DFT results

Formula; Case; Theory; Remark; Result
Si(110) with H termination away from the reaction site; "reaction SiHCl(g) → SiHCl* (addition to dangling bonds; the Si atom bridges the two sites) at two bonded surface atoms (bare Ge and bare Ge), 1.25 nm² supercell"; rev-vdW-DF2//r²SCAN+rVV10; not checked against measurements; ΔE_rxn from the separated reactants to the product -2.05 eV
dimer-reconstructed Si(100)-(2×1) surface with each dimer atom capped by one H; "etch step H(g) → H (on its neighbour Ge), with the surface's Si-Ge parted (the first reaction of H• near the Si-Ge back bond of (*Ge)2(*GeH)SiH; Ge in place of three of the site's Si neighbours), 1.18 nm² supercell"; HSE06-D3(BJ)//r²SCAN+rVV10; not checked against measurements; ΔE from the separated reactants to the product -0.83 eV
transfer of one chlorine atom from SiClN(C(CH3)(NCH3))(CH3)* to the Si-terminated (011) face of RhSi (MnP structure, b < a < c) to leave SiN(C(CH3)(NCH3))(CH3)*; -; optB88-vdW//rev-vdW-DF2; not checked against measurements; ΔE of reaction with adsorbates at infinite separation -0.04 eV
Ru(0001) (clean surface); "reaction nPrCOOH → C4H7O2* + H* (by C-H scission; nPrCOOH = butanoic acid), surface cell area 1.01 nm²"; r²SCAN+rVV10; not checked against measurements; ΔE, separated reactants → adsorbed products, annealed surface -1.86 eV
aminated monoclinic HfO2(001), with 3.8 bridging NH2 and 3.8 bridging OH per nm²; etch step *Hf + *OH + HBr(g) → *Hf-Br + H2O(g) (HBr turning OH into H2O), 1.06 nm² cell; RPBE//r²SCAN+rVV10; "not checked against measurements; other bonds change too; the surface is metastable, as it has a lower form"; "energy of the separated products relative to the separated reactants 0.49 eV; reaction energy to the adsorbed products, referenced to the separated reactants, excluding desorption -0.66 eV; E_des(product) 1.14 eV"
breakdown of Co(CO)2(NO) already adsorbed on Co/Si-terminated CoSi(100) into Co(CO)2* and NO*; -; optB88-vdW//rev-vdW-DF2; this method puts whole depositions too far uphill; ΔE of reaction with adsorbates at infinite separation -0.01 eV
elementary step CH3N(CH3)CH2C(CH3)O* + O* → CH3N(CH3)CH2C(CH2)O* + OH* on Cu(111); -; rev-vdW-DF2; not checked against measurements; ΔE of reaction with adsorbates at infinite separation -0.37 eV
W(110) (clean surface); "reaction AlEt3 → C6H14Al* + H* (by C-H scission; AlEt3 = triethylaluminium), surface cell area 1.13 nm²"; RPBE//r²SCAN+rVV10; not checked against measurements; adsorbed-product state energy with respect to the isolated reactants -0.87 eV
SiHN(C(CH3)(NCH(CH3)2))(CH(CH3)2)* → SiN(C(CH3)(NCH(CH3)2))(CH(CH3)2)* + H* on Si-terminated CoSi2(111); -; r²SCAN+rVV10//rev-vdW-DF2; not checked against measurements; ΔE of reaction with adsorbates at infinite separation -0.84 eV
SiH3SiH* → SiH3* + SiH* over the Si-terminated (011) facet of IrSi (b < a < c); -; rev-vdW-DF2; not checked against measurements; ΔE of reaction with adsorbates at infinite separation -0.91 eV
fluorinated α-Al2O3 (0001) surface with an F coverage of 15.3 nm⁻²; ligand transfer F* + AlCl3 → Cl* + AlFCl2, which hands Cl to a top Al atom (originally bonded to 3 O and 3 F), 1.37 nm² supercell; ωB97M-V//r²SCAN+rVV10; "not checked against measurements; a surface atom is also pulled from its site; the product has a lower form"; "energy of the separated products relative to the separated reactants 2.52 eV; E_des(product) 1.74 eV"
MoO2I2(a) + Si(CH3)3(a) → MoO2I(a) + SiI(CH3)3(a) on a Mo(110) surface; -; RPBE//rev-vdW-DF2; "this method puts whole depositions too far uphill; a bond is so stretched that an adsorbate may be little more than its pieces"; ΔE of reaction with adsorbates at infinite separation 0.91 eV
silanol-terminated SiO2(101) in the α-cristobalite structure, αOH = 4.9 OH/nm² (single silanols only); "reaction O-Mo(NMe2)3* + H2O → O-Mo(NMe2)2(OH)* + HNMe2 (co-reactant's ligand exchange; following O-H* + Mo(NMe2)4 → O-Mo(NMe2)3* + HNMe2; the grafted Mo is bonded to one O of the surface), 1.63 nm² supercell"; ωB97M-V//r²SCAN+rVV10 with a CCSD(T) cluster correction; "not checked against measurements; a structure isn't fully relaxed"; "reaction energy to the adsorbed product state, referenced to the separated reactants, before desorption -0.77 eV; energy required to desorb the gaseous product 1.04 eV"
reaction HCl* → Cl* + H* on Al/Ni-terminated NiAl(110) precovered with 8.5 Cl per nm²; supercell area of 0.94 nm²; optB88-vdW//rev-vdW-DF2; not checked against measurements; ΔE of reaction with adsorbates at infinite separation 0.19 eV
bare Pt(111); reaction RuCpEt(CO)2 → Ru(C5H5)Et(CO)* + CO* (RuCpEt(CO)2 = dicarbonyl(cyclopentadienyl)(ethyl)ruthenium), 1.07 nm² cell; RPBE//r²SCAN+rVV10; "not checked against measurements; its electronic state is in doubt"; ΔE, separated reactants → adsorbed products, annealed surface -0.35 eV
the reaction Ta(CH3)3Cl* → Ta(CH3)2Cl* + CH3* on N-terminated ε-TaN(10-11); -; r²SCAN+rVV10//rev-vdW-DF2; this method puts whole depositions too far uphill; ΔE of reaction with adsorbates at infinite separation -0.55 eV
elementary step CH3CHOH* + * → CH2CHOH* + H* on Ni(111); -; optB88-vdW//rev-vdW-DF2; not checked against measurements; ΔE of reaction with adsorbates at infinite separation -0.14 eV
reaction Ti(CH3NCH2)* → Ti* + CH3NCH2* on Si-terminated C54-TiSi2(111); -; rev-vdW-DF2; this method puts whole depositions too far uphill; ΔE of reaction with adsorbates at infinite separation 0.10 eV
NH2/OH/NH-terminated amorphous Si2N2O (1.7, 3.4 and 3.4 groups/nm², respectively); reaction O-H* + GeCl4 → O-GeCl3* + HCl, surface cell area 1.18 nm²; HSE06-D3(BJ)//r²SCAN+rVV10; "not checked against measurements; its edge-sharing tetrahedra may be unusually reactive; one patch of a glass that a learned potential made; the adsorbed by-product has given its proton to another atom; the slab has a lower form"; "adsorbed-product state energy with respect to the isolated reactants -0.69 eV; energy of desorption of the volatile product 0.46 eV"
*TiHF → *TiF + *H on the N/Ti-terminated TiN(100) facet; -; rev-vdW-DF2; this method puts whole depositions too far uphill; ΔE of reaction with adsorbates at infinite separation 1.27 eV
*SiHN(CH3)2 → *N(CH3)2 + *SiH on the Si-terminated (10-12) facet of TaSi2; -; optB88-vdW//rev-vdW-DF2; not checked against measurements; ΔE of reaction with adsorbates at infinite separation -0.31 eV
elementary step CH3NH2* + * → CH2NH2* + H* on Co(0001); -; optB88-vdW//rev-vdW-DF2; not checked against measurements; ΔE of reaction with adsorbates at infinite separation 0.20 eV
the reaction COOH* → COH* + O* on Ir(111); -; rev-vdW-DF2; not checked against measurements; ΔE of reaction with adsorbates at infinite separation 0.19 eV
reaction AlCpI2* → AlI2* + (Cp)* on Al-terminated γ-TiAl(110); -; rev-vdW-DF2; this method puts whole depositions too far uphill; ΔE of reaction with adsorbates at infinite separation -0.25 eV
clean rhodium (111) surface; reaction RuCp2 → Ru(C5H5)* + C5H5* (dissociative adsorption), 0.99 nm² supercell; rev-vdW-DF2//r²SCAN+rVV10; "not checked against measurements; its electronic state is in doubt; r2SCAN+rVV10's magnetism here may be an artefact"; "ΔE_rxn from the separated reactants to the product -2.41 eV; E(product, best site found) − E(separated reactants) -2.74 eV"
breakdown of CH2OH already adsorbed on Ni/Si-terminated NiSi(111) into CH2* and OH*; -; rev-vdW-DF2; not checked against measurements; ΔE of reaction with adsorbates at infinite separation -1.61 eV
Cl atom transfer from adsorbed SiBr2Cl to the Si-terminated Mo3Si(110) surface, leaving SiBr2*; -; RPBE//rev-vdW-DF2; not checked against measurements; ΔE of reaction with adsorbates at infinite separation 0.14 eV
reaction TaCl5* + AlH2* → TaCl4* + AlH2Cl* on the Al-terminated Al3Ta(110) surface; -; r²SCAN+rVV10//rev-vdW-DF2; "this method puts whole depositions too far uphill; the program warned about an electronic state"; ΔE of reaction with adsorbates at infinite separation -1.53 eV
*CH2CHN(CH2)CH2 → *CH2CHNCH2 + *CH2 on the Si-terminated (111) facet of NiSi2; -; optB88-vdW//rev-vdW-DF2; not checked against measurements; ΔE of reaction with adsorbates at infinite separation 0.54 eV
a-Si:H supercell of composition H12Si108 (hydrogen atomic fraction 10%); reaction Si-H + HF → Si-F + H2 of one molecule with one Si-H bond, lowest located in a site search for this bond type; r²SCAN on r²SCAN+rVV10 geometries; "the same calculation in r2SCAN+rVV10 missed its lab check on reaction energies; a learned potential made the glass; some cells of the glass have a lower form"; E(reacted glass) + E(gas-phase by-product) − E(pristine glass) − E(gas-phase reactant) -1.12 eV
*Al(CH3)Cl2 → *AlCl2 + *CH3 on the Al-terminated (100) facet of RuAl; -; r²SCAN+rVV10//rev-vdW-DF2; this method puts whole depositions too far uphill; ΔE of reaction with adsorbates at infinite separation 0.89 eV
F atom transfer from adsorbed TiF3 to the Al-terminated Al3Ti(110) surface, leaving TiF2*; -; optB88-vdW//rev-vdW-DF2; this method puts whole depositions too far uphill; ΔE of reaction with adsorbates at infinite separation 0.45 eV